First-principles data

Ge<sub>5</sub>Si (space group P2/m) was studied in r2SCAN meta-GGA, where its length of lattice vector a equals 6.889 Å, its lattice parameter b equals 3.979 Å and its c lattice constant equals 9.754 Å.